DFT results

Crystal  Space group  Theory  Remark  Total magnetic moment per atom [μB per atom]
tetragonal NdNi2Si2  I4/mmm  r2SCAN meta-GGA  4f moments left out  0.00
CuZn$_2$AlTe$_4$  I$\bar{4}$2m  r2SCAN+rVV10  -  0.00
YBC  Cmcm  DFT (PBEsol)  -  0.00
La2Ru5Ga2  R-3m  r2SCAN meta-GGA  the magnetic order is undecided  0.00
Hf$_9$SbTe$_{17}$  P3m1  r2SCAN meta-GGA  -  0.00
Ca$_4$AuSb$_2$  I$\bar{4}$2d  r2SCAN meta-GGA  -  0.00
Mo$_6$Ni$_{16}$As$_7$  Fm$\bar{3}$m  r2SCAN meta-GGA  -  0.00
MgScGaO$_4$  P2/m  HSE06 hybrid DFT  -  0.00